compound & space group & method & volume [Å³ per atom] \\
\hline
ordered Bi$_2$S$_{0.5}$Te$_{0.5}$Se$_2$ & #8 & GFN1-xTB (tight binding) & 26 \\
CaBiS$_2$Cl & #12 & PBEsol & 26 \\